DFT results

According to r2SCAN+rVV10, La<sub>4</sub>PSeS<sub>2</sub> (P2/m, monoclinic) has an optical reflectivity R at 450 nm of 22 %, an optical reflectivity R at 550 nm of 11 %, an optical reflectivity R at 633 nm of 12 % and an optical reflectivity R at 650 nm of 18 %.
According to r2SCAN+U, CoTa<sub>3</sub>P<sub>6</sub>O<sub>24</sub> (P1, triclinic) has a number of electrons in occupied 2p states per O atom of 5.0 and a DOS-weighted average of E − E<sub>VBM</sub> over occupied O 2p states of -3.00 eV.